Simulation summary

When the reaction O-Sn(tBu)(NMe2)2* + H2O → O-Sn(tBu)(NMe2)(OH)* + HNMe2 (co-reactant's ligand exchange; following O-H* + Sn(tBu)(NMe2)3 → O-Sn(tBu)(NMe2)2* + HNMe2; the grafted Sn is bonded to one O of the surface) on α-cristobalite SiO2(101) surface with 4.9 single silanol groups/nm² (1.63 nm² surface cell) is calculated with transition-state theory on HSE06-D3(BJ)//r2SCAN+rVV10 with a ωB97M-V cluster correction (remark: r2SCAN+rVV10 missed its lab check on barriers; the products lie above the transition state), the decadic logarithm of the unimolecular rate constant (s⁻¹) for reaction of the adsorbed complex at 400 °C is 9.5.